DFT results

## P diffusion along the Σ9 (221)[1-10] symmetric tilt grain boundary in fcc Ir
RPBE results
remark: the same calculation in r2SCAN missed its lab check
E_segr vs the solute in its ground-state site in bulk Ir (<0 = bound): -1.92 eV

## Au interface diffusion at the Ir(111) ∥ α-quartz SiO2(0001) CSL interface (O-terminated), lattices matched 13:4 by surface cells, in-plane rotation 13.9°, SiO2 lattice strained to fit by -0.4% and -0.4%
GGA-PBEsol results
remark: the same calculation in r2SCAN missed its lab check; an idealized interface
E_segr vs the solute in its ground-state site in bulk Ir (<0 = bound): -1.49 eV

## Si diffusion along the coincidence interface of Ir(111) with Ti-terminated TiN(111), matched at 16:13 surface cells, rotated by 13.9°, TiN strained by 0.8% and 0.8%
RPBE results
remark: the same calculation in r2SCAN missed its lab check; an idealized interface; metastable, as the host can rebuild around the defect
E_segr vs the solute in its ground-state site in bulk Ir (<0 = bound): -0.09 eV

## Cl diffusion along the coincidence interface of Ir(111) with bcc Ta(110), matched at 6:5 surface cells, rotated by 19.5°, Ta strained by 0.8% and -1.3%
RPBE results
remark: the same calculation in r2SCAN missed its lab check; an idealized interface; metastable, as the host can rebuild around the defect
E_segr vs the solute in its ground-state site in bulk Ir (<0 = bound): -1.62 eV